Relaxed structures from a DFT study of a Si dangling bond (backed by two O and one Si) near the interface of SiO2 on Si0.75Ge0.25(110) strained to Si

They can include metastable forms and reference structures, such as a clean host or a free molecule. Learned potentials proposed many of the starting structures, and made any amorphous part.

A reaction's end (Ge24H7O73SSi128, net moment 1 μB), relaxed in r2SCAN:
233
Lattice="10.8886 0 0 0 11.5491 0 -0.1192 0.8476 31.2664" pbc="T T T"
Si 1.535 0.305 0.636
Si 7.946 2.129 0.649
Si 1.482 4.038 0.592
Si 7.963 6.06 0.634
Si 1.466 7.88 0.586
Si 2.819 5.987 0.709
Si 2.744 9.852 0.697
Si 2.921 2.189 0.816
Si 6.697 4.106 0.836
Si 6.703 8.01 0.836
Si 8.071 9.915 0.779
Si 6.63 0.195 0.853
Si 0.009 0.275 2.497
Si 9.496 2.17 2.47
Si 0.004 4.092 2.483
Si 9.498 6.007 2.458
Ge 0.018 7.934 2.522
Si 9.533 9.901 2.601
Si 4.016 6.028 2.723
Si 3.99 9.882 2.694
Si 5.355 0.22 2.787
Si 4.071 2.163 2.813
Ge 5.409 4.113 2.807
Ge 5.392 7.974 2.792
Si 1.239 0.249 4.535
Si 8.156 2.171 4.467
Si 1.286 4.139 4.499
Si 8.205 6.03 4.488
Si 6.788 0.264 4.618
Ge 2.613 2.178 4.649
Si 2.663 6.03 4.611
Si 1.294 7.926 4.579
Ge 2.642 9.881 4.63
Ge 8.188 9.881 4.591
Si 6.862 4.116 4.653
Si 6.824 7.926 4.667
Si 10.851 0.229 6.5
Ge 9.466 2.153 6.475
Ge -0.022 4.134 6.495
Si 5.469 4.13 6.546
Si 4.08 6.029 6.503
Si 9.499 6.074 6.457
Si -0.024 7.965 6.527
Si 5.455 0.239 6.554
Ge 4.077 2.191 6.589
Si 5.434 7.956 6.566
Si 4.079 9.881 6.555
Si 9.513 9.872 6.568
Ge 8.123 6.05 8.412
Ge 1.345 0.255 8.461
Si 6.79 0.252 8.48
Si 2.701 2.208 8.526
Si 8.124 2.176 8.457
Si 1.335 4.095 8.474
Si 6.775 4.09 8.481
Ge 2.717 6.038 8.467
Si 1.338 7.983 8.456
Si 6.749 7.994 8.518
Si 2.737 9.861 8.491
Si 8.146 9.885 8.484
Si 9.49 2.178 10.379
Si -0.013 4.078 10.398
Ge 5.417 4.116 10.445
Si 4.079 6.077 10.418
Ge 9.542 6.054 10.386
Si 0.017 8.01 10.409
Si 9.514 9.891 10.398
Si -0.034 11.81 10.426
Ge 5.405 11.805 10.432
Si 4.013 2.193 10.456
Si 5.431 7.979 10.473
Si 4.036 9.854 10.458
Si 8.132 2.186 12.303
Si 1.322 4.099 12.335
Ge 2.681 6.061 12.336
Si 1.346 11.799 12.347
Si 2.678 2.182 12.383
Si 6.783 4.089 12.397
Ge 8.134 6.049 12.372
Si 1.31 8.014 12.382
Si 6.744 7.989 12.433
Si 2.71 9.894 12.406
Ge 8.162 9.894 12.369
Si 6.776 11.828 12.385
Ge 9.523 2.216 14.228
Si 4.055 2.168 14.29
Si 5.424 4.069 14.313
Si 0.008 4.151 14.275
Ge 4.106 6.067 14.312
Si 9.53 6.064 14.293
Si -0.025 7.98 14.326
Ge 0.016 11.781 14.334
Si 5.419 11.824 14.304
Si 5.433 8.034 14.402
Si 4.033 9.919 14.38
Si 9.489 9.864 14.353
Si 1.456 4.095 16.128
Si 2.779 2.166 16.25
Ge 8.203 2.198 16.24
Si 6.74 4.093 16.247
Si 2.724 6.032 16.232
Ge 8.077 6.054 16.183
Si 8.089 9.917 16.241
Si 6.766 11.833 16.226
Ge 1.313 7.974 16.328
Si 1.345 11.853 16.328
Si 6.699 8.027 16.408
Si 2.706 9.932 16.365
Si 0.191 4.181 18.043
Si 9.523 5.933 18.031
Si 4.122 2.188 18.198
Si 9.655 2.326 18.151
Si 5.443 4.121 18.216
Si 4.03 5.999 18.165
Si 10.659 7.972 18.189
Si 9.421 9.972 18.15
Si 5.476 11.814 18.184
Si -0.032 11.828 18.266
Si 5.256 7.964 18.377
Si 4.008 10.013 18.361
O 8.602 5.514 19.342
H 3.207 2.165 19.378
O 8.607 2.757 19.351
O 1.071 4.291 19.451
O 3.092 5.998 19.516
O 8.506 10.057 19.527
O 6.453 11.737 19.513
O 6.38 4.13 19.583
O 0.877 11.665 19.637
O 3.178 10.386 19.754
Si 7.961 4.136 19.913
O 5.951 7.679 19.867
Si 1.9 5.34 20.373
Si 7.43 10.842 20.435
Si 0.265 7.936 20.459
Si 1.799 10.698 20.558
O 1.115 9.267 20.839
O 0.954 6.531 20.899
H 9.812 8.015 21.068
O 6.633 9.728 21.297
Si 5.99 8.246 21.376
O 8.289 4.117 21.47
O 8.14 11.856 21.476
O 2.503 4.586 21.654
O 1.943 11.416 22.002
O 4.526 8.416 22.074
O 3.063 2.135 22.423
O 6.806 7.23 22.366
O 4.958 3.99 22.519
Si 3.36 3.706 22.669
Si 7.73 0.846 22.945
O 6.638 2.026 22.879
Si 8.716 4.608 22.926
O 9.078 6.194 22.977
H -0.076 9.385 23.035
Si 2.128 1.022 23.13
O 9.982 3.759 23.446
Si 6.091 3.394 23.528
Si 7.977 7.27 23.504
S 0.382 8.231 23.547
O 0.744 1.707 23.637
O 9.06 1.302 23.716
Si 4.344 8.469 23.688
O 8.298 8.867 23.654
O 7.012 11.211 23.747
O 7.362 4.359 23.798
O 3.104 9.395 24.148
Si 10.234 2.315 24.155
O 2.949 4.004 24.218
O 4.005 6.96 24.197
O 5.723 9.039 24.352
Si 7.173 9.776 24.425
O 2.885 11.957 24.437
O 5.353 3.191 24.963
O 7.753 6.839 25.064
H 0.485 9.703 25.163
Si 2.548 10.542 25.171
O 0.947 10.535 25.367
Si 3.933 3.768 25.495
Si 3.529 6.657 25.722
O 10.12 2.542 25.762
O 1.916 6.736 25.87
O 7.62 10.029 25.956
O 4.084 5.217 26.205
O 10.216 7.085 26.2
O 8.964 4.844 26.324
Si 8.727 6.443 26.304
O 3.309 2.702 26.511
H 6.17 12.053 26.541
O 4.19 7.815 26.605
O 3.258 10.313 26.62
Si 9.448 3.427 26.941
Si 0.755 7.023 26.956
Si 6.731 10.81 27.08
Si 4.131 9.202 27.413
O 8.151 2.745 27.644
O 8.037 7.033 27.635
O 5.604 9.788 27.569
O 1.036 8.413 27.731
O 1.414 1.375 27.77
Si 2.679 2.353 27.939
O 0.804 5.905 28.105
O 10.494 3.633 28.161
O 7.583 11.109 28.408
O 9.949 12.116 28.593
O 2.189 3.721 28.666
O 9.733 9.513 28.66
O 3.745 1.544 28.854
Si 0.775 4.492 28.859
O 3.735 8.755 28.927
Si 7.49 3.318 29.011
O 7.454 4.918 28.952
Si 7.39 6.517 29.013
Si 0.415 9.236 28.97
Si 0.628 12.17 28.954
O 5.953 2.852 29.106
O 5.857 7.036 29.117
O 1.191 10.655 29.083
Si 9.004 10.9 29.087
Si 4.808 2.091 29.938
Si 4.721 7.893 29.897
O 8.339 2.862 30.327
O 8.289 6.998 30.288
O 0.773 1.364 30.387
O 0.513 4.748 30.435
O 0.548 8.515 30.413
O 3.784 6.865 30.723
O 8.89 10.904 30.696
O 5.501 0.91 30.796
H 3.582 10.739 30.836
O 4.002 3.077 30.937
O 5.489 8.935 30.866
H 5.612 4.991 30.982

A reaction's end (Ge24H7O73SSi128, net moment 1 μB), relaxed in r2SCAN:
233
Lattice="10.8886 0 0 0 11.5491 0 -0.1192 0.8476 31.2664" pbc="T T T"
Si 1.488 4.071 0.533
Si 1.516 0.306 0.617
Si 7.942 2.132 0.634
Si 7.967 6.058 0.628
Si 1.459 7.883 0.622
Si 2.84 6.003 0.699
Si 2.734 9.858 0.69
Si 2.904 2.196 0.769
Si 6.695 4.108 0.832
Si 6.715 8.017 0.819
Si 8.076 9.927 0.797
Si 6.626 0.198 0.855
Si 0.013 4.097 2.447
Si 0.011 0.281 2.494
Si 9.499 2.176 2.453
Si 9.5 6.008 2.454
Ge 0.023 7.933 2.553
Si 9.542 9.903 2.613
Si 4.024 6.037 2.719
Si 3.991 9.887 2.681
Si 5.343 0.235 2.78
Si 4.048 2.173 2.783
Ge 5.404 4.112 2.799
Ge 5.401 7.981 2.777
Si 1.244 0.253 4.53
Si 8.162 2.177 4.455
Si 1.288 4.144 4.477
Si 8.205 6.029 4.481
Si 6.787 0.273 4.606
Ge 2.614 2.185 4.636
Si 6.86 4.116 4.646
Si 2.67 6.032 4.607
Si 1.302 7.928 4.595
Ge 2.648 9.884 4.622
Ge 8.188 9.888 4.593
Si 6.828 7.931 4.657
Si 5.462 0.244 6.546
Si 10.856 0.232 6.496
Ge 9.472 2.157 6.465
Ge -0.016 4.138 6.48
Si 5.475 4.13 6.544
Si 4.087 6.029 6.501
Si 9.501 6.075 6.452
Si -0.022 7.967 6.534
Si 4.087 9.884 6.547
Ge 4.081 2.194 6.578
Si 5.44 7.958 6.558
Si 9.517 9.876 6.569
Ge 8.13 6.051 8.409
Ge 1.351 0.256 8.456
Si 6.8 0.255 8.47
Si 2.707 2.21 8.516
Si 8.134 2.179 8.452
Si 1.341 4.097 8.463
Si 6.783 4.09 8.479
Ge 2.724 6.04 8.466
Si 1.344 7.984 8.458
Si 6.758 7.995 8.511
Si 2.743 9.863 8.483
Si 8.154 9.887 8.487
Si 4.021 2.193 10.447
Si 9.5 2.18 10.376
Si -0.002 4.079 10.393
Ge 5.425 4.115 10.444
Si 4.09 6.078 10.418
Ge 9.551 6.054 10.383
Si 0.027 8.009 10.412
Si 4.046 9.854 10.447
Si 9.523 9.891 10.404
Si -0.024 11.811 10.426
Ge 5.414 11.807 10.418
Si 5.441 7.98 10.465
Si 8.142 2.188 12.302
Si 1.339 4.1 12.329
Ge 2.699 6.06 12.344
Si 1.36 11.798 12.345
Si 2.693 2.183 12.378
Si 6.789 4.088 12.399
Ge 8.141 6.046 12.368
Si 1.325 8.011 12.382
Si 6.754 7.986 12.425
Si 2.723 9.892 12.395
Ge 8.172 9.893 12.378
Si 6.785 11.828 12.369
Ge 9.548 2.221 14.219
Si 4.072 2.171 14.285
Si 5.446 4.071 14.328
Si 0.027 4.157 14.268
Ge 4.114 6.064 14.333
Si 9.539 6.059 14.286
Si -0.018 7.971 14.32
Ge 0.026 11.777 14.332
Si 5.433 11.822 14.286
Si 5.446 8.028 14.394
Si 4.046 9.912 14.366
Si 9.502 9.857 14.365
Si 1.462 4.103 16.134
Si 2.781 2.173 16.234
Ge 8.252 2.2 16.243
Ge 8.111 6.056 16.194
Si 6.818 11.84 16.178
Si 6.774 4.088 16.262
Si 2.734 6.037 16.266
Ge 1.288 7.964 16.342
Si 2.695 9.908 16.333
Si 8.109 9.903 16.264
Si 1.365 11.848 16.319
Si 6.717 8.013 16.395
Si 0.206 4.189 18.06
Si 9.531 5.934 18.073
Si 5.48 11.807 18.075
Si 4.131 2.174 18.166
Si 9.699 2.313 18.172
Si 5.465 4.098 18.227
Si 4.053 5.98 18.202
Si 9.411 9.998 18.203
Si 10.648 7.988 18.261
Si 4.059 9.993 18.264
Si 0.014 11.8 18.27
Si 5.293 7.946 18.365
H 3.233 2.122 19.359
O 8.635 2.736 19.36
O 8.589 5.49 19.356
O 6.381 11.678 19.439
O 1.076 4.312 19.473
O 6.39 4.078 19.604
O 3.139 5.957 19.575
O 8.538 10.183 19.596
O 0.918 11.532 19.634
O 3.333 10.463 19.685
O 6.025 7.715 19.844
Si 7.973 4.102 19.933
Si 1.935 5.306 20.423
Si 7.367 10.91 20.448
Si 0.456 7.96 20.484
Si 1.974 10.677 20.531
O 1.475 9.168 20.857
O 1.031 6.527 20.991
O 6.651 9.748 21.324
Si 6.029 8.253 21.368
O 7.868 12.079 21.438
O 8.314 4.092 21.489
O 2.485 4.487 21.683
H 10.633 11.13 21.716
H 10.035 9.254 21.879
O 2.11 11.481 21.92
O 4.547 8.357 22.035
O 6.841 7.238 22.361
O 4.941 4.064 22.614
S 10.025 10.385 22.645
O 3.134 2.127 22.66
Si 3.358 3.724 22.778
Si 8.746 4.625 22.932
Si 7.619 0.904 22.987
O 9.097 6.216 22.98
O 6.47 2.024 23.079
Si 2.109 0.987 23.159
O 0.668 1.661 23.531
O 10.039 3.82 23.459
Si 7.962 7.235 23.549
Si 6.064 3.469 23.638
Si 4.351 8.419 23.648
O 8.965 1.447 23.674
O 7.4 4.361 23.81
O 8.274 8.808 23.801
O 7.051 11.196 23.791
Si 10.217 2.348 24.125
O 3.086 9.313 24.056
O 4.081 6.918 24.221
O 2.914 4.102 24.297
O 5.697 9.046 24.314
Si 7.138 9.763 24.481
H 0.249 9.971 24.463
O 2.607 11.791 24.504
O 5.345 3.38 25.092
O 7.713 6.738 25.084
Si 2.345 10.302 25.115
O 0.782 9.957 25.276
Si 3.879 3.857 25.59
O 10.144 2.521 25.744
Si 3.554 6.735 25.752
O 1.953 6.968 25.825
O 7.501 10.007 26.034
O 10.218 7.111 26.095
O 9.034 4.831 26.338
O 3.957 5.285 26.346
Si 8.757 6.422 26.291
O 3.274 2.704 26.523
H 6.385 12.251 26.544
O 4.315 7.874 26.593
O 2.951 10.136 26.609
Si 9.474 3.397 26.94
Si 0.741 7.052 26.886
Si 6.682 10.929 27.099
Si 4.045 9.247 27.395
O 5.351 10.148 27.499
O 8.152 2.739 27.623
O 8.108 7.015 27.642
O 1.403 1.313 27.778
Si 2.663 2.301 27.949
O 0.84 5.776 27.865
O 0.947 8.314 27.861
O 10.497 3.563 28.186
O 7.502 11.062 28.48
O 9.905 12.078 28.556
O 2.183 3.655 28.705
O 9.65 9.479 28.718
O 3.746 1.497 28.848
Si 0.789 4.477 28.798
O 7.415 4.91 28.923
O 3.743 8.751 28.913
Si 7.481 3.311 28.986
Si 7.412 6.51 29
Si 0.326 9.195 29.04
Si 0.579 12.132 28.954
O 5.952 2.815 29.078
O 5.893 7.076 29.092
O 1.117 10.612 29.119
Si 8.952 10.889 29.108
Si 4.81 2.062 29.922
Si 4.743 7.909 29.879
O 8.329 2.871 30.31
O 8.309 6.96 30.287
O 0.714 1.34 30.382
O 0.542 4.863 30.354
O 0.458 8.515 30.504
O 3.816 6.884 30.722
O 8.894 10.957 30.72
O 5.507 0.894 30.795
O 5.506 8.959 30.845
H 3.565 10.727 30.822
O 4.009 3.058 30.916
H 5.612 4.993 30.974

A reaction's end (Ge24H7O73SSi128, net moment 1 μB), relaxed in r2SCAN:
233
Lattice="10.8886 0 0 0 11.5491 0 -0.1192 0.8476 31.2664" pbc="T T T"
Si 1.493 4.072 0.535
Si 1.513 0.307 0.614
Si 7.943 2.134 0.632
Si 7.969 6.059 0.628
Si 1.463 7.883 0.622
Si 2.846 6.005 0.696
Si 2.735 9.86 0.689
Si 2.905 2.194 0.768
Si 6.695 4.11 0.83
Si 6.715 8.017 0.82
Si 8.078 9.925 0.796
Si 6.628 0.198 0.85
Si 0.015 4.097 2.446
Si 0.011 0.28 2.492
Si 9.5 2.176 2.451
Si 9.501 6.007 2.455
Ge 0.024 7.932 2.552
Si 9.543 9.902 2.611
Si 4.026 6.035 2.717
Si 3.992 9.887 2.681
Si 5.346 0.233 2.777
Si 4.051 2.17 2.781
Ge 5.406 4.11 2.798
Ge 5.401 7.98 2.777
Si 1.244 0.251 4.528
Si 8.163 2.174 4.455
Si 1.289 4.141 4.476
Si 8.206 6.027 4.482
Si 6.789 0.27 4.606
Ge 2.616 2.182 4.635
Si 6.862 4.113 4.645
Si 2.671 6.029 4.605
Si 1.303 7.926 4.595
Ge 2.649 9.882 4.622
Ge 8.189 9.885 4.592
Si 6.829 7.928 4.656
Si 5.463 0.24 6.547
Si 10.857 0.228 6.494
Ge 9.473 2.153 6.466
Ge -0.015 4.134 6.479
Si 5.476 4.127 6.542
Si 4.087 6.025 6.5
Si 9.503 6.071 6.452
Si -0.021 7.963 6.535
Si 4.088 9.881 6.547
Ge 4.082 2.19 6.577
Si 5.44 7.954 6.557
Si 9.518 9.873 6.568
Ge 8.131 6.045 8.409
Si 6.799 0.249 8.473
Ge 1.352 0.251 8.455
Si 2.709 2.205 8.516
Si 8.134 2.173 8.453
Si 1.342 4.091 8.463
Si 6.783 4.085 8.478
Ge 2.724 6.034 8.465
Si 1.345 7.979 8.46
Si 6.758 7.989 8.51
Si 2.744 9.858 8.484
Si 8.154 9.882 8.485
Si 4.022 2.186 10.448
Si 9.499 2.172 10.377
Si -0.002 4.072 10.392
Ge 5.426 4.109 10.443
Ge 9.552 6.047 10.383
Si 4.088 6.07 10.418
Si 0.027 8.003 10.415
Si 4.046 9.848 10.449
Si 9.524 9.884 10.4
Si -0.024 11.804 10.423
Ge 5.415 11.8 10.426
Si 5.44 7.972 10.465
Si 8.144 2.179 12.305
Si 1.335 4.09 12.33
Ge 2.695 6.051 12.342
Si 1.36 11.79 12.341
Si 2.693 2.174 12.378
Si 6.791 4.08 12.398
Ge 8.143 6.039 12.368
Si 1.324 8.004 12.387
Si 6.754 7.979 12.424
Si 2.723 9.885 12.397
Ge 8.172 9.885 12.372
Si 6.787 11.821 12.38
Ge 9.541 2.206 14.229
Si 4.071 2.16 14.287
Si 0.023 4.144 14.27
Si 5.442 4.06 14.322
Ge 4.115 6.055 14.326
Si 9.541 6.05 14.288
Si -0.016 7.965 14.329
Ge 0.028 11.768 14.327
Si 5.434 11.814 14.301
Si 5.445 8.02 14.392
Si 4.048 9.906 14.368
Si 9.501 9.851 14.357
Si 1.465 4.093 16.129
Si 2.782 2.161 16.238
Ge 8.104 6.043 16.189
Si 8.106 9.896 16.25
Si 6.792 11.821 16.218
Ge 8.236 2.181 16.252
Si 6.771 4.075 16.253
Si 2.741 6.025 16.259
Ge 1.308 7.96 16.341
Si 2.709 9.907 16.341
Si 1.361 11.838 16.317
Si 6.718 8.005 16.39
Si 0.206 4.184 18.05
Si 9.537 5.933 18.053
Si 5.461 11.794 18.142
Si 4.123 2.172 18.179
Si 9.693 2.313 18.17
Si 5.472 4.088 18.218
Si 4.065 5.967 18.19
Si 10.676 7.977 18.239
Si 9.412 9.978 18.18
Si 4.038 9.965 18.306
Si -0.004 11.798 18.261
Si 5.3 7.935 18.363
H 3.217 2.145 19.366
O 8.652 2.74 19.38
O 8.608 5.494 19.352
O 1.078 4.316 19.46
O 8.486 10.141 19.539
O 6.375 11.715 19.507
O 6.403 4.081 19.59
O 3.162 5.936 19.566
O 0.916 11.567 19.616
O 3.234 10.319 19.717
O 6.037 7.697 19.841
Si 7.983 4.113 19.932
Si 1.946 5.305 20.41
Si 0.364 7.917 20.493
Si 1.886 10.657 20.546
Si 7.379 10.881 20.452
O 1.242 9.221 20.945
O 1.062 6.529 20.978
H 9.946 7.966 21.169
O 6.643 9.735 21.328
Si 6.035 8.234 21.364
O 8.302 4.114 21.492
O 7.964 11.993 21.473
O 2.489 4.47 21.667
O 2.076 11.483 21.921
O 4.549 8.332 22.024
H 10.527 11.567 22.036
O 6.856 7.232 22.36
S 10.149 10.366 22.494
O 3.162 2.113 22.646
O 4.951 4.06 22.596
Si 3.368 3.714 22.76
Si 8.742 4.634 22.938
Si 7.646 0.903 22.99
O 6.516 2.038 23.024
O 9.112 6.217 22.997
Si 2.122 0.991 23.158
O 10.028 3.814 23.456
Si 7.988 7.26 23.539
O 0.706 1.706 23.551
Si 6.073 3.466 23.617
Si 4.35 8.413 23.635
O 9.005 1.415 23.677
O 7.398 4.368 23.82
O 8.283 8.844 23.763
O 7.064 11.214 23.809
O 3.075 9.299 24.036
Si 10.233 2.354 24.134
O 4.095 6.914 24.218
O 2.924 4.092 24.28
O 5.693 9.06 24.291
Si 7.138 9.765 24.473
H 0.201 10.096 24.451
O 2.624 11.781 24.493
O 5.345 3.338 25.064
O 7.735 6.783 25.081
Si 2.333 10.291 25.092
O 0.762 9.98 25.241
Si 3.888 3.841 25.572
O 10.144 2.532 25.749
Si 3.577 6.727 25.75
O 1.976 6.961 25.833
O 7.496 9.983 26.03
O 10.237 7.116 26.097
O 9.032 4.845 26.331
O 3.986 5.27 26.325
Si 8.77 6.44 26.288
O 3.272 2.7 26.515
H 6.446 12.258 26.541
O 4.34 7.867 26.591
O 2.928 10.1 26.587
Si 9.471 3.413 26.939
Si 0.759 7.054 26.888
Si 6.692 10.924 27.092
Si 4.046 9.247 27.377
O 5.325 10.19 27.459
O 8.151 2.751 27.619
O 8.119 7.023 27.643
O 1.398 1.316 27.776
Si 2.662 2.3 27.942
O 0.851 5.781 27.872
O 0.966 8.318 27.859
O 10.493 3.576 28.187
O 7.499 11.021 28.483
O 9.899 12.07 28.554
O 2.183 3.654 28.699
O 9.662 9.469 28.715
O 3.747 1.498 28.84
Si 0.793 4.48 28.8
O 7.415 4.917 28.921
O 3.757 8.762 28.901
Si 7.479 3.318 28.984
Si 7.42 6.517 28.998
Si 0.339 9.194 29.038
Si 0.574 12.133 28.952
O 5.95 2.821 29.075
O 5.902 7.085 29.09
O 1.121 10.615 29.118
Si 8.954 10.873 29.107
Si 4.809 2.063 29.917
Si 4.748 7.916 29.873
O 8.327 2.875 30.307
O 8.314 6.963 30.289
O 0.708 1.341 30.38
O 0.547 4.862 30.356
O 0.47 8.513 30.501
O 3.816 6.892 30.712
O 8.898 10.945 30.718
O 5.509 0.896 30.789
O 5.507 8.963 30.845
H 3.567 10.73 30.822
O 4.007 3.057 30.912
H 5.612 4.997 30.972

A reaction's end (Ge24H7O73SSi128, net moment 1 μB), relaxed in r2SCAN:
233
Lattice="10.8886 0 0 0 11.5491 0 -0.1192 0.8476 31.2664" pbc="T T T"
Si 1.484 4.059 0.539
Si 1.527 0.302 0.618
Si 7.949 2.127 0.631
Si 7.97 6.057 0.63
Si 1.462 7.879 0.617
Si 2.834 5.99 0.707
Si 2.741 9.852 0.689
Si 2.911 2.192 0.775
Si 6.702 4.104 0.83
Si 6.711 8.012 0.815
Si 8.076 9.923 0.788
Si 6.629 0.196 0.852
Si 0.011 4.09 2.45
Si 0.013 0.273 2.489
Si 9.501 2.168 2.453
Si 9.502 6.004 2.455
Ge 0.027 7.927 2.55
Si 9.542 9.896 2.606
Si 4.022 6.032 2.723
Si 3.994 9.883 2.682
Si 5.347 0.23 2.778
Si 4.055 2.17 2.786
Ge 5.407 4.11 2.797
Ge 5.402 7.977 2.776
Si 1.245 0.247 4.527
Si 8.162 2.171 4.455
Si 1.289 4.138 4.478
Si 8.207 6.025 4.481
Si 6.789 0.267 4.606
Ge 2.615 2.179 4.636
Si 6.862 4.111 4.644
Si 2.67 6.027 4.611
Si 1.303 7.924 4.594
Ge 2.65 9.879 4.622
Ge 8.19 9.882 4.589
Si 6.829 7.925 4.656
Si 5.463 0.238 6.546
Si 10.857 0.226 6.492
Ge 9.473 2.151 6.464
Ge -0.016 4.132 6.48
Si 5.477 4.125 6.542
Si 4.088 6.024 6.503
Si 9.503 6.07 6.451
Si -0.021 7.962 6.532
Si 4.088 9.879 6.546
Ge 4.082 2.188 6.577
Si 5.441 7.953 6.557
Si 9.518 9.871 6.566
Ge 8.131 6.045 8.408
Si 6.8 0.249 8.471
Ge 1.351 0.251 8.453
Si 2.708 2.204 8.516
Si 8.135 2.173 8.451
Si 1.342 4.091 8.463
Si 6.784 4.084 8.477
Ge 2.724 6.034 8.467
Si 1.344 7.979 8.456
Si 6.759 7.989 8.51
Si 2.744 9.857 8.481
Si 8.154 9.882 8.485
Si 4.021 2.187 10.447
Si 9.5 2.174 10.376
Si -0.001 4.073 10.393
Ge 5.425 4.109 10.442
Ge 9.552 6.048 10.382
Si 4.089 6.071 10.418
Si 0.027 8.004 10.409
Si 4.047 9.848 10.445
Si 9.523 9.885 10.402
Si -0.024 11.805 10.422
Ge 5.415 11.801 10.421
Si 5.441 7.973 10.465
Si 8.142 2.182 12.301
Si 1.339 4.093 12.33
Ge 2.698 6.054 12.343
Si 1.36 11.792 12.34
Si 2.694 2.176 12.378
Si 6.789 4.082 12.396
Ge 8.141 6.04 12.365
Si 1.325 8.006 12.378
Si 6.753 7.981 12.426
Si 2.724 9.887 12.393
Ge 8.171 9.887 12.375
Si 6.785 11.823 12.374
Ge 9.545 2.213 14.22
Si 4.071 2.163 14.289
Si 0.025 4.148 14.268
Si 5.443 4.063 14.324
Ge 4.115 6.058 14.33
Si 9.541 6.054 14.282
Si -0.017 7.967 14.315
Ge 0.026 11.771 14.323
Si 5.435 11.816 14.295
Si 5.445 8.024 14.396
Si 4.045 9.908 14.364
Si 9.501 9.852 14.361
Si 1.462 4.095 16.133
Si 2.777 2.161 16.238
Ge 8.247 2.191 16.244
Ge 8.109 6.052 16.185
Si 6.812 11.829 16.198
Si 6.776 4.082 16.254
Si 2.732 6.03 16.259
Ge 1.295 7.961 16.331
Si 2.696 9.909 16.33
Si 8.114 9.898 16.264
Si 1.35 11.841 16.316
Si 6.718 8.009 16.397
Si 0.2 4.189 18.054
Si 9.532 5.936 18.058
Si 5.479 11.798 18.108
Si 4.13 2.168 18.171
Si 9.69 2.315 18.172
Si 5.467 4.091 18.215
Si 4.055 5.968 18.189
Si 10.661 7.981 18.25
Si 9.412 9.982 18.207
Si 4.05 9.982 18.271
Si -0.002 11.803 18.271
Si 5.285 7.938 18.363
O 8.587 5.499 19.343
H 3.234 2.133 19.366
O 8.633 2.742 19.367
O 1.061 4.327 19.471
O 6.385 11.689 19.476
O 6.388 4.084 19.595
O 3.159 5.928 19.572
O 8.5 10.116 19.581
O 0.941 11.577 19.606
O 3.294 10.397 19.687
Si 7.97 4.114 19.924
O 5.986 7.705 19.859
Si 1.941 5.305 20.418
Si 0.434 7.953 20.479
Si 1.943 10.698 20.527
Si 7.369 10.873 20.453
O 1.374 9.218 20.892
O 1.073 6.547 20.992
O 6.625 9.735 21.339
Si 5.977 8.249 21.379
O 8.306 4.119 21.482
O 7.947 11.99 21.462
O 2.47 4.468 21.677
O 2.164 11.521 21.892
O 4.49 8.381 22.033
O 6.764 7.229 22.391
H 10.139 9.137 22.355
O 4.94 4.092 22.595
S 10.434 10.422 22.642
O 3.171 2.132 22.695
Si 3.36 3.733 22.776
Si 8.736 4.657 22.922
Si 7.635 0.931 22.965
O 6.495 2.056 22.996
O 9.062 6.254 22.97
Si 2.118 0.998 23.152
O 10.033 3.858 23.449
H 9.343 10.574 23.383
O 0.692 1.713 23.519
O 8.988 1.463 23.648
Si 6.065 3.482 23.602
Si 7.913 7.253 23.552
Si 4.283 8.445 23.644
O 7.394 4.379 23.805
O 8.184 8.839 23.776
O 7.08 11.242 23.811
Si 10.23 2.382 24.105
O 2.992 9.296 24.071
O 4.072 6.936 24.22
O 2.922 4.129 24.293
O 5.603 9.136 24.306
Si 7.065 9.793 24.482
O 2.579 11.787 24.504
H 0.238 9.954 24.644
O 5.347 3.351 25.053
O 7.708 6.764 25.094
Si 2.338 10.315 25.161
O 0.788 9.982 25.446
Si 3.895 3.855 25.573
O 10.144 2.543 25.725
Si 3.563 6.729 25.754
O 1.96 6.945 25.843
O 7.442 10.007 26.035
O 10.221 7.124 26.098
O 9.033 4.845 26.337
O 3.998 5.28 26.331
Si 8.758 6.437 26.295
O 3.288 2.707 26.51
O 4.322 7.867 26.597
O 3.036 10.17 26.618
H 6.251 12.206 26.566
Si 9.475 3.407 26.93
Si 0.743 7.053 26.896
Si 6.646 10.913 27.132
Si 4.058 9.221 27.43
O 8.155 2.742 27.613
O 8.108 7.026 27.648
O 5.391 10.066 27.634
O 1.421 1.315 27.767
Si 2.676 2.309 27.937
O 0.821 5.781 27.881
O 0.96 8.314 27.868
O 10.5 3.559 28.176
O 7.53 11.119 28.458
O 9.929 12.096 28.559
O 2.188 3.663 28.688
O 9.66 9.498 28.704
O 3.759 1.508 28.838
Si 0.788 4.472 28.799
O 7.44 4.91 28.922
O 3.706 8.692 28.927
Si 0.603 12.138 28.949
Si 7.491 3.31 28.983
Si 7.417 6.509 29.004
Si 0.333 9.204 29.037
O 5.959 2.826 29.08
O 5.89 7.054 29.099
O 1.134 10.615 29.112
Si 8.968 10.911 29.101
Si 4.816 2.07 29.92
Si 4.735 7.878 29.89
O 8.337 2.863 30.307
O 8.311 6.966 30.289
O 0.744 1.346 30.376
O 0.542 4.842 30.358
O 0.453 8.527 30.503
O 3.826 6.847 30.743
O 8.896 10.961 30.712
O 5.51 0.898 30.79
O 5.495 8.941 30.845
H 3.572 10.725 30.821
O 4.009 3.061 30.913
H 5.623 4.987 30.97
